Calculated properties

formula  space group  system  theory  median velocity of phonons carrying heat along the worst-conducting direction [km/s]  median phonon scattering time for heat-carrying modes in the direction of poorest heat conduction [ps]
GeSe  R-3m  at T = 300 K  r2SCAN+rVV10  1.3  64
V3O2F5  Immm  at 300 K  r2SCAN+U  2.2  38
CeOCl  P4/nmm  at T = 300 K  r2SCAN+U  1.6  9.6
Tl2CdSnS4  I-42m  at 300 K  r2SCAN+rVV10  0.82  1.9